orthorhombic CrY4OS6 (space group Pmn2_1) by HSE06 -> high-frequency dielectric constant 6.58, index of refraction 2.57, optical anisotropy Δn 0.059, optical reflectivity at photon energies below Eg 0.193, electronic polarizability αe 36.2 Å³ per formula unit